DFT results

PBEsol gives YLuTaNbO₈ (P2, No. 3) a volume of 11.9 Å^3/atom. HSE06@PBE gives a two-dimensional crystal of SnTe a CBM depth below vacuum of 3.25 eV.